Calculated properties

Q: What does rev-vdW-DF2 give for surface-bound CH on the (100) facet of rhodium (1.16 nm² cell)?
A: The average formation energy per adsorbate at a coverage of 10.3 nm⁻², relative to gas-phase CH4 and H2 is 0.73 eV, the average formation energy per adsorbate at a coverage of 12.0 nm⁻², relative to gas-phase CH4 and H2 is 0.92 eV and the average formation energy per adsorbate at a coverage of 13.8 nm⁻², relative to gas-phase CH4 and H2 is 1.11 eV.

Q: What does RPBE//rev-vdW-DF2 give for a layer of adsorbed N(CH3)2 on Al-terminated D0₂₃-ZrAl3(110) (1.47 nm² cell) (remark: not checked against measurements)?
A: The mean energy of formation per adspecies at a surface density of 0.7 nm⁻², relative to CH4(g), NH3(g) and H2(g) is 1.29 eV, the mean energy of formation per adspecies at a surface density of 1.4 nm⁻², relative to CH4(g), NH3(g) and H2(g) is 1.30 eV, the mean energy of formation per adspecies at a surface density of 2.0 nm⁻², relative to CH4(g), NH3(g) and H2(g) is 1.30 eV, the mean energy of formation per adspecies at a surface density of 2.7 nm⁻², relative to CH4(g), NH3(g) and H2(g) is 1.57 eV, the mean energy of formation per adspecies at a surface density of 3.4 nm⁻², relative to CH4(g), NH3(g) and H2(g) is 1.74 eV and the mean energy of formation per adspecies at a surface density of 4.1 nm⁻², relative to CH4(g), NH3(g) and H2(g) is 1.87 eV.

Task: estimate the optB88-vdW//rev-vdW-DF2 result for an overlayer of NH2 on Al-terminated NiAl(100) (1.0 nm² cell) (remark: not checked against measurements; a forced packing, past saturation).
Answer: average formation energy per adsorbate at a coverage of 16.1 nm⁻², relative to gas-phase NH3 and H2 -0.25 eV

Task: estimate the optB88-vdW//rev-vdW-DF2 result for an overlayer of OH on Al-terminated Ni2Al3(10-11) (1.21 nm² cell) (remark: not checked against measurements).
Answer: average formation energy per adsorbate at a coverage of 0.8 nm⁻², relative to gas-phase H2O and H2 -1.93 eV, average formation energy per adsorbate at a coverage of 4.1 nm⁻², relative to gas-phase H2O and H2 -1.82 eV, average formation energy per adsorbate at a coverage of 5.8 nm⁻², relative to gas-phase H2O and H2 -1.78 eV and average formation energy per adsorbate at a coverage of 9.9 nm⁻², relative to gas-phase H2O and H2 -1.76 eV

Task: estimate the r2SCAN+rVV10//rev-vdW-DF2 result for surface-bound CN on the (100) facet of iridium (1.19 nm² cell) (remark: lies above a mixture of thinner and denser layers in rev-vdW-DF2).
Answer: mean energy of formation per adspecies at a surface density of 10.9 nm⁻², relative to CH4(g), NH3(g) and H2(g) 2.86 eV

Q: What does rev-vdW-DF2 give for an adlayer of atomic Al on Al/Cu-terminated η2-CuAl(001) (axes b < c < a) (1.23 nm² cell) (remark: not checked against measurements; the surface itself rearranges)?
A: The average formation energy per adsorbate at a coverage of 16.2 nm⁻², relative to bulk Al is 0.03 eV.

Task: estimate the r2SCAN+rVV10//rev-vdW-DF2 result for adsorbed NH2 on Al/Cu-terminated θ-CuAl2(101) (1.41 nm² cell) (remark: not checked against measurements).
Answer: average formation energy per adsorbate at a coverage of 0.7 nm⁻², relative to gas-phase NH3 and H2 -1.13 eV and average formation energy per adsorbate at a coverage of 7.1 nm⁻², relative to gas-phase NH3 and H2 -0.85 eV